DFT results

* diamond cubic Si (Fd-3m), vacancy on Si's site, charge +2, no free-carrier scattering: HSE06 (partly with r²SCAN force constants) + T-matrix and Boltzmann transport (remark: the same calculation in r2SCAN missed its lab check on dopants that give free carriers; the change in the bonds probably reaches beyond the atoms calculated; from a small supercell, whose images affect the defect strongly; a lower structure may have been missed; this charge state may not be the stable one; rough, as an atom is too loosely held to be harmonic) threshold defect concentration (lowering the lattice thermal conductivity at 300 K by 10%) 9.7e+17 cm⁻³, threshold defect concentration (lowering the lattice thermal conductivity at 300 K by 50%) 2.5e+19 cm⁻³
* aluminum nitride (AlN), Al-site Sn, direction-averaged, defect charge +1, carrier-phonon scattering not included: PBEsol (partly with r²SCAN force constants) + T-matrix and Boltzmann transport (remark: the same calculation in r2SCAN missed its lab check on dopants that give free carriers; the defect's scattering is probably a little low) threshold defect concentration (lowering the lattice thermal conductivity at 300 K by 10%) 2.7e+18 cm⁻³, threshold defect concentration (lowering the lattice thermal conductivity at 300 K by 50%) 5.6e+19 cm⁻³
* monoclinic gallium oxide, Cu at an interstitial site, direction-averaged, defect charge +1, carrier-phonon scattering not included: PBEsol (partly with r²SCAN force constants) + T-matrix and Boltzmann transport (remark: the same calculation in r2SCAN missed its lab check on dopants that give free carriers; the defect's scattering is probably a little low) threshold defect concentration (lowering the lattice thermal conductivity at 300 K by 10%) 5.1e+19 cm⁻³, threshold defect concentration (lowering the lattice thermal conductivity at 300 K by 50%) 8.8e+20 cm⁻³
* zincblende silicon carbide, C-site Ba, +4 charge state, excluding phonon scattering by free carriers: r²SCAN + T-matrix and Boltzmann transport (remark: this method missed its lab check on dopants that give free carriers; the defect's scattering is probably a little low) threshold defect concentration (lowering the lattice thermal conductivity at 300 K by 10%) 2.5e+18 cm⁻³, threshold defect concentration (lowering the lattice thermal conductivity at 300 K by 50%) 3.4e+19 cm⁻³
* magnesium oxide (MgO), Mg-site Na, -1 charge state, excluding phonon scattering by free carriers: HSE06 (partly with r²SCAN force constants) + T-matrix and Boltzmann transport (remark: the same calculation in r2SCAN missed its lab check on dopants that give free carriers; the defect's scattering is probably a little low) threshold defect concentration (lowering the lattice thermal conductivity at 300 K by 10%) 1.6e+20 cm⁻³
* indium arsenide (InAs), As-site F, off-centre F configuration with q = +2, phonon–electron scattering omitted: PBEsol (partly with r²SCAN force constants) + T-matrix and Boltzmann transport (remark: the same calculation in r2SCAN missed its lab check on dopants that give free carriers; the defect's scattering is probably a little low; the host's gap nearly or wholly closes in this functional; rough, as a distortion around the defect is nearly unstable) threshold defect concentration (lowering the lattice thermal conductivity at 300 K by 10%) 1.7e+18 cm⁻³, threshold defect concentration (lowering the lattice thermal conductivity at 300 K by 50%) 3.3e+19 cm⁻³
* cubic diamond (carbon), substitutional Mn, -1 charge state, excluding phonon scattering by free carriers: HSE06 (partly with r²SCAN force constants) + T-matrix and Boltzmann transport (remark: the same calculation in r2SCAN missed its lab check on dopants that give free carriers; from a small supercell, whose images affect the defect strongly) threshold defect concentration (lowering the lattice thermal conductivity at 300 K by 10%) 1.3e+18 cm⁻³, threshold defect concentration (lowering the lattice thermal conductivity at 300 K by 50%) 2.1e+19 cm⁻³
* cubic boron nitride (BN) (#216), N-site Cl, +2 charge state, excluding phonon scattering by free carriers: HSE06 (partly with r²SCAN force constants) + T-matrix and Boltzmann transport (remark: the same calculation in r2SCAN missed its lab check on dopants that give free carriers; the defect's scattering is probably a little low; from a small supercell, whose images affect the defect strongly) threshold defect concentration (lowering the lattice thermal conductivity at 300 K by 10%) 6.3e+18 cm⁻³, threshold defect concentration (lowering the lattice thermal conductivity at 300 K by 50%) 1.2e+20 cm⁻³